First-principles data

According to DFT (PBEsol), Mn3WO6 (R-3, #148) (uniaxial strain ∥ [11-20]: -1.5%, transverse dimensions constant) (remark: not the ground state; doubtful: the gap is so narrow that the bands may be inverted) has an orientationally averaged effective hole mass (harmonic average) of 1.830 m_0.

At the PET-OMat-S+D3(BJ) (machine-learned potential) level, LaSc6InN8 (C2/m, #12) shows a min. optical phonon freq. at Γ (imag. as negative) of -195.7 cm-1.